PBE run on ordered HgS0.5Te0.5 [R3m], (11-20) facet, 6.5-Å-thick slab finished: valence band maximum below the vacuum level = 5.26 eV
r2SCAN run on Ga3PAs2 [Imm2], (010) facet, 5.9-Å-thick slab finished: valence band maximum below the vacuum level = 5.44 eV